DFT results

Within r²SCAN ΔSCF, an Al atom (bonded to 4 O at 1.79 to 2.08 Å; 1.9 Å from the defect's centre; 2.9 Å into the amorphous Al2O3 from the electrode's outer plane) at an O vacancy (3.7 Å into the amorphous Al2O3 from the electrode's outer plane) in a stack of Mo(110)/a-Al$_2$O$_3$/Mo(110) MIM structure with 6.2 added oxygen atoms per nm² (remark: atoms' shifts narrowly missed their lab check; one small model of the interface; the stack has a lower, rebuilt form; a final state screened by an electron from the metal, up to 1 eV under the poorly screened one; the oxide's binding energies are probably too high) is found to have an Al 2p core-electron binding energy (CEBE) from the Fermi level, with one-line calibration to experiment of 75.09 eV.

An Al atom (bonded to 1 F at 1.90 Å and 8 Ti at 2.65 to 3.16 Å; bonded to the added F; 4.1 Å into the electrode from the electrode's outer plane) at interstitial F (4.1 Å into the electrode from the electrode's outer plane) in a stack of m-phase HfO$_2$(001) contacted on both sides by Ti$_3$AlC(001) was studied in LAK ΔSCF on r²SCAN geometries (remark: atoms' shifts narrowly missed their lab check; one small model of the interface; the stack's own moments are left out), where its Al 2p core-electron binding energy (CEBE) from the Fermi level, with one-line calibration to experiment equals 72.84 eV.